We ran r2SCAN+rVV10 on the reaction Mg-O + NH3 → Mg-NH2 + H-O of one molecule with one Mg-O bond in MgSiO3 (amorphous) (at one 1.91 Å bond picked for a low transition state, with the attacked Mg bonded to 5 O, and the leaving O to 1 Si and 2 Mg at angles of 88° and 170° to the bond, with the molecule beside it, before it reacts) (remark: a learned potential made the glass; other bonds change too) and found that its Bader charge of the attacked Mg is 1.72 e, its Bader charge of the leaving O is -1.64 e, its Bader charge of the molecule's N is -1.32 e and its Bader charge of the transferred H is 0.47 e.